At the r2SCAN meta-GGA level, a neutral Li antisite on the Ag site (next to 1 Bi, 3 In and 10 Li) in Li4Ag2InBi in R3m (supercell of 32 atoms) shows a mean density of states in a window of roughly ±0.4 eV centred on E_F of 0.247 states/eV per atom.

At the GGA-PBEsol level, Co3NiSi4 in P2_1 shows a mean density of states in a window of roughly ±0.4 eV centred on E_F of 0.364 states/eV per atom.